At the binary-encounter-Bethe (BEB) theory on Hartree-Fock orbitals with an ωB97M-V threshold level, gaseous TeH(tBu) (name: (tert-butyl)hydridotellurium) (remark: this method missed its lab check) shows a maximum total electron ionization cross section σ_max of 16.2 Å².
At the r2SCAN+rVV10 level, a vacuum-separated ZrO₂ (111) slab containing 6 cation layers and constructed from the monoclinic structure (space group P21/c) (bare slab, 2 Y_Zr + 1 V_O per 49 Å² cell, Y in the topmost cation layer) (remark: not checked against measurements) shows a layer-resolved mean bond-vector change on doping, cation layer 1 from the dopant side of 0.42 Å, a layer-resolved mean bond-vector change on doping, cation layer 2 from the dopant side of 0.17 Å, a layer-resolved mean bond-vector change on doping, cation layer 3 from the dopant side of 0.04 Å, a layer-resolved mean bond-vector change on doping, cation layer 4 from the dopant side of 0.01 Å, a layer-resolved mean bond-vector change on doping, cation layer 5 from the dopant side of 0.01 Å and a layer-resolved mean bond-vector change on doping, cation layer 6 from the dopant side of 0.00 Å.
At the transition-state theory with Eckart tunneling on ωB97M-V//ωB97X-D3(BJ) level, the oxidative addition (OA) reaction between gaseous Ru(dmbd)(CO)₂ and HF that produces gaseous RuH(dmbd)F(CO)₂ (dmbd: 2,3-dimethylbutadiene) (remark: this method missed its lab check on rates; part of the path wasn't followed, so the barrier may be higher; may be far slower at low pressure) shows a log10 of the high-pressure-limit rate constant (cm³ molecule⁻¹ s⁻¹) at 100 °C of -23.3, a log10 of the high-pressure-limit rate constant (cm³ molecule⁻¹ s⁻¹) at 200 °C of -21.3, a log10 of the high-pressure-limit rate constant (cm³ molecule⁻¹ s⁻¹) at 300 °C of -19.8 and a log10 of the high-pressure-limit rate constant (cm³ molecule⁻¹ s⁻¹) at 400 °C of -18.8.
At the ωB97M-V/C-PCM//B3LYP-D4 level, the Si-Si cleavage step of a-Si etching by aqueous OH⁻ (modeled at SiH₂-SiH₂ in the ring cluster SiH₂(SiH₂)₄) (with 3 extra explicit water molecules and 1 M etchant, via an associative route) (remark: this method missed its lab check) shows a G_rel of the product complex (25 °C, reference: infinitely separated reactants) of -82.5 kJ mol⁻¹.